First-principles data

[DFT (r2SCAN)] clinopyroxene MgGeO3 (C2/c), neutral Mg vacancy, site 4e at 0 0.09 0.25, Mg-rich: defect formation energy = 9.98 eV